rev-vdW-DF2 with spin-orbit coupling gives a 5-layer stack of MoS2 in AbA BcB CaC BcB AbA stacking (atomic planes listed from the bottom, A/B/C for anions and a/b/c for cations) (remark: not checked against measurements) an average electrostatic potential at the atoms of layer 2 relative to those of layer 1 (layers numbered from the bottom) of -52.8 mV, an average electrostatic potential at the atoms of layer 3 relative to those of layer 2 (layers numbered from the bottom) of -61.2 mV, an average electrostatic potential at the atoms of layer 4 relative to those of layer 3 (layers numbered from the bottom) of 61.2 mV and an average electrostatic potential at the atoms of layer 5 relative to those of layer 4 (layers numbered from the bottom) of 52.8 mV.